DFT results

compound, system, method, remark, result
amorphous InGaZnO4 with a low mass density of 5.24 g cm⁻³, "Ga atom (bonded to 4 O; 3.21 Å from the defect) at an O vacancy holding one H (charge -1; as H on metal; the missing O was bonded to 2 Ga and 1 Zn; nearest metals Ga at 2.0 Å, Ga at 2.2 Å, In at 2.6 Å, Zn at 2.6 Å and Ga at 3.3 Å)", r²SCAN, "such values missed their lab check; a learned potential made the glass; it may ionize in a larger cell; metals trap two of the electrons, and in HSE06 such forms are almost never as stable as charge +1", quadrupole coupling C_Q of ⁷¹Ga 21.1 MHz; field-gradient asymmetry η 0.88
atomic S adsorbed on α-cristobalite SiO2(101) with 4.9 single silanols per nm², coverage 0.61 per nm², rev-vdW-DF2//r²SCAN+rVV10, "the same calculation in r2SCAN+rVV10 missed its lab check; at best metastable, as a reacted form is lower in r2SCAN+rVV10; a bond of the surface opens", adsorption energy (negative if bound) -0.95 eV
a free-standing (010) film of 6 cation layers cut from polar orthorhombic (Pca21) HfO2, "polar axis c, with 1 × (O replaced by 2 Cl) on each face per 26 Å² cell", PBEsol on r²SCAN+rVV10 geometries, not checked against measurements, "surface energy (mean of both faces, relative to the crystal and free HCl and H2O at 0 K) 1.08 J/m²; energy relative to the bulk monoclinic (P21/c) phase and free HCl and H2O at 0 K 356.3 meV per cation; energy of the crystal that it was cut from relative to the bulk monoclinic (P21/c) phase 60.0 meV per cation; energy change from the bare film (per O replaced by 2 Cl, taking up HCl and giving off H2O, negative if favorable) -1.369 eV; magnitude of the difference between its faces' vacuum levels 0.00 eV"